DFT results

HSE06 run on Ag₅Al₃, film, in (100) orientation,, ~9 Å slab cut parallel to the {103} planes of the tetragonal parent structure finished: theoretical VBM–CBM gap = 0.0 eV